{"formula": "zinc blende GaAs", "sg": "#216", "case": "vacancy on the Ga sublattice (V_Ga), lowest-energy structure taken separately for each charge", "xc": "DD-r2SCAN", "transition level above valence band (-2/-3) [eV]": 0.73, "pressure coefficient of the transition level's height above the valence band (-2/-3) [meV/GPa]": 0, "pressure coefficient of the transition level's depth below the conduction band (-2/-3) [meV/GPa]": 114}
{"formula": "clean CoSi2(111) surface with Si–Co–Si trilayer termination", "case": "surface Si atom (bonded to 3 Co and Si, and to N of the adsorbate; 0.1 Å above the adsorbate-free surface's top heavy atom) beside reacted SiH3(NEt2) (split into C4H12NSi (on Co and Si) and H (on Co and Si)), adsorbate coverage of 0.91 per nm²", "xc": "PBEsol ΔSCF on r2SCAN+rVV10 geometries", "remark": "its lab check passed, but had no case like this; other products may be lower", "core-level Si 2p3/2 binding energy (from the Fermi level, calibrated to one measured line) [eV]": 99.69, "core-level Si 2p3/2 binding-energy shift (relative to the substrate's own line) [eV]": 0.12}
{"formula": "near-interface C dangling bond backed by three Si, SiO2 on the polar faces of 4H-SiC, model 3", "case": "0.8 Å into the 4H-SiC from interface 2, the C face, (000-1), of 4H-SiC against SiO2, total charge 0, reaction: C• + H2 → C-H + H", "xc": "r2SCAN + harmonic transition-state theory", "remark": "one path at one site in one model; only H's modes are counted; no tunnelling; the same calculation in HSE06 missed its lab check", "kinetic isotope effect on the reverse rate, hydrogen over deuterium (at 125 °C)": 2.4, "kinetic isotope effect on the reverse rate, hydrogen over deuterium (at 400 °C)": 1.9}
{"formula": "amorphous InZnO_x (In/Zn = 1/3)", "case": "O atom (bonded to 1 In and 3 Zn; 3.99 Å from the defect) at an O vacancy holding one H (charge -1; as H on metal; the missing O was bonded to 3 In and 1 Zn; nearest metals In at 1.7 Å, Zn at 2.0 Å, Zn at 2.2 Å, Zn at 2.7 Å and Zn at 3.0 Å)", "xc": "r2SCAN", "remark": "not checked against measurements; a learned potential made the glass; it may ionize in a larger cell; metals trap two of the electrons, and in HSE06 such forms are almost never as stable as charge +1; without the cell's charged background, about 0.2 eV higher per unit of positive charge; with the core hole its sign may differ", "initial-state O 1s binding-energy shift (relative to its element's mean in the defect-free film) [eV]": 0.50, "initial-state O 1s binding-energy shift (relative to the same atom without the defect) [eV]": 0.03}
{"formula": "hydrogenated amorphous silicon, with 10% H (modelled as H12Si108)", "case": "reaction Si-H + HF → Si-F + H2 of one molecule with one Si-H bond, at one 1.49 Å bond picked for a low transition state, with the attacked Si bonded to H at 1.49, H at 1.49, Si at 2.30 and Si at 2.30 Å, and the leaving H to Si at 1.49 Å, the 1st of 2 such", "xc": "r2SCAN on r2SCAN+rVV10 geometries", "remark": "barely checked against measurements; a learned potential made the glass; other bonds change too; some cells of the glass have a lower form; probably about 0.2 eV too low, to judge by coupled cluster on molecules; the highest of 2 saddles", "transition-state energy (relative to the free gas and the empty glass) [eV]": 1.05}
{"formula": "w-AlN", "case": "Sn dopant on an Al site (Sn_Al)", "xc": "r2SCAN", "distance from the Sn atom to its nearest neighbour, N (charge -1) [Å]": 2.15, "displacement of the Sn atom from the lattice site (charge -1) [Å]": 0.07}
{"formula": "amorphous phase of In-Ga-Zn-O with 1:3:2 cation stoichiometry", "case": "O atom (bonded to 1 In and 2 Ga; 3.97 Å from the defect) at interstitial H (charge +1; as a hydroxyl; nearest metals Ga at 2.4 Å, Zn at 2.6 Å, In at 2.6 Å, Ga at 2.7 Å and Zn at 2.9 Å)", "xc": "HSE06 on r2SCAN geometries", "remark": "such values missed their lab check; a learned potential made the glass", "quadrupole coupling C_Q of ¹⁷O [MHz]": 4.83}
{"formula": "Cu", "sg": "Fm-3m", "case": "free-standing 0.72 nm thick (100) film, 4 atomic layers, with 7.8 H atoms/nm² adsorbed in an ordered layer on the top face, 300 K, current along [001]", "xc": "r2SCAN", "remark": "not checked against measurements", "ballistic conductance per width (Fermi level shifted by -0.2 eV) [G₀/nm]": 6.53, "ballistic conductance per width (Fermi level shifted by -0.1 eV) [G₀/nm]": 5.68, "ballistic conductance per width (Fermi level shifted by +0.1 eV) [G₀/nm]": 6.20, "ballistic conductance per width (Fermi level shifted by +0.2 eV) [G₀/nm]": 5.73}
{"formula": "Si-I", "case": "interstitial Au (Au_i), net magnetization 1 μB (q = 0), 0 μB (q = -1), metastable geometry for q = 0", "xc": "HSE06", "remark": "one charge is never the lowest (negative U); the carrier changes its orbital on the way; one vibration describes it poorly; from an extrapolated curve; such barriers missed their lab check, and real ones can be far lower", "classical capture barrier from the configuration-coordinate curves (electron capture at charge 0) [eV]": 0.27, "Marcus capture barrier (electron capture at charge 0) [eV]": 0.01}
{"formula": "O atom loss from gas-phase TeO2Br⁻ to give TeOBr⁻", "xc": "ωB97M-V//ωB97X-D3(BJ)", "remark": "not checked against measurements; a ground state's spin is unsure", "dissociation energy at 0 K [eV]": 4.45}
{"formula": "beta-Si3N4", "sg": "P63/m", "case": "Ba on Si's site", "xc": "HSE06", "zero phonon line (electron capture at charge -1) [eV]": 3.54, "relaxation energy (electron capture at charge -1) [eV]": 0.95, "mean phonon energy (electron capture at charge -1) [meV]": 99, "lower bound on the Huang Rhys factor (electron capture at charge -1)": 9.7, "classical barrier to nonradiative capture (electron capture at charge -1) [eV]": 1.75, "emission peak if radiative (electron capture at charge -1) [eV]": 2.59}
{"formula": "reaction TiOF(g) + e⁻ → TiF⁻(g) + O(g)", "xc": "PBE0-D3(BJ)//ωB97X-D3(BJ)", "remark": "not checked against measurements", "thermochemical threshold energy at 0 K [eV]": 5.75}
{"formula": "fluorosilicate glass (SiOF) with 7% F (modelled as Si36F8O68)", "case": "reaction Si-O + HF → Si-F + H-O of one molecule with one Si-O bond, at one 1.63 Å bond picked for a low product, with the attacked Si bonded to 4 O, and the leaving O to 2 Si at an angle of 123° to the bond", "xc": "PBE0-D3(BJ) on r2SCAN+rVV10 geometries", "remark": "the same calculation in r2SCAN+rVV10 missed its lab check on reaction energies; the glass is a bond-switching model", "reaction energy (from the free gas and the empty glass, negative if favourable) [eV]": -0.54}
{"formula": "clean (110) facet of W", "case": "reaction HfCp(NMe2)3 → Hf(C5H5)(NMe2)2* + NMe2* (HfCp(NMe2)3 = (cyclopentadienyl)tris(dimethylamido)hafnium) at a full inhibitor layer of benzaldehyde (bound by benzaldehyde → C7H5O* + ½ H2; 2.0 per nm²), lateral cell area 1.48 nm², under 10 Pa of gas", "xc": "transition-state theory on optB88-vdW//r2SCAN+rVV10", "remark": "not checked against measurements; from a constrained structure, not a true saddle; the final products' energy is unknown; the inhibitors move aside, over an unknown barrier; with estimated vibrations", "log10 of the net rate per site in s⁻¹, ignoring competing reactions (150 °C)": -32.6, "log10 of the net rate per site in s⁻¹, ignoring competing reactions (250 °C)": -27.8, "log10 of the net rate per site in s⁻¹, ignoring competing reactions (350 °C)": -24.4}
{"formula": "aqueous-phase scission of the molybdenum–oxygen bond in MoO2(OH)-OMoO2OH (a molecular model for MoO3) by H2SO4", "case": "route starting with metal binding of the new group, in 1 M pre-associated etchant with 3 extra explicit solvent waters", "xc": "ωB97M-V/SMD//B3LYP-D4", "remark": "this method missed its lab check; no saddle was found, so a constrained structure stands in for it; includes the metal's uptake of water; the metal may hold too few waters; forms with a further bridge, which can be much lower, were left out", "electronic energy of the second transition state relative to the separated reactants (Mo-O breaks) [kJ/mol]": -27.7}
{"formula": "low-density non-crystalline InGaZnO4 (mass density 5.53 g/cm³)", "case": "O atom (bonded to 1 In, 1 Ga and 1 Zn; 2.50 Å from the defect) at an O vacancy holding one H (charge -1; as H on metal; the missing O was bonded to 2 In and 1 Zn; nearest metals Zn at 1.7 Å, In at 1.7 Å, In at 2.3 Å, Zn at 3.2 Å and In at 3.3 Å)", "xc": "HSE06 on r2SCAN geometries", "remark": "such values missed their lab check; a learned potential made the glass; metals trap two of the electrons, and in HSE06 such forms are almost never as stable as charge +1", "quadrupole coupling C_Q of ¹⁷O [MHz]": 5.72}